{"compound": "tetragonal Sc4Pd4SnPb", "space_group": "P4/m, tetragonal", "method": "DFT-r2SCAN", "enthalpy of formation [eV/atom]": -0.87}